First-principles data

Formula & Method & Remark & Segregation energy referenced to the solute's lowest-energy site in bulk Ru (negative values favor segregation) [eV] \\
\hline
Ta diffusion along the (10-12)[1-210] symmetric tilt grain boundary in hcp Ru & DFT-PBEsol & the same calculation in r2SCAN missed its lab check & -0.56 \\